Calculated properties

Formula & System & Method & Remark & log₁₀ of the uptake rate on bare Si relative to that on SiO$_2$ (T = 400 °C) & log₁₀ of the uptake rate on bare Si relative to that on SiO$_2$ (T = 500 °C) & log₁₀ of the uptake rate on bare Si relative to that on SiO$_2$ (T = 600 °C) \\
\hline
bare buckled-dimer Si(100)-p(2×2) vs a-SiO$_2$ (4.1 OH/nm²) & initial uptake of PCl3 with no inhibitor, P$_{prec}$ = 10 Pa & transition-state theory on r2SCAN+rVV10 (no better than guessing on published processes) & this method missed its lab check on sticking probabilities; first steps on ideal surfaces, not a film's selectivity; one patch of a glass that a learned potential made; the slab has a lower form; this approach missed its lab check on selectivity; uptake on bare Si may be too high & 10.3 & 9.4 & 8.7 \\